Computed values

PET-OMat-S (machine-learned potential) predicts that the (110) face of titanium nitride (10.4 Å thick) has a surface energy γ of 2.67 J/m^2.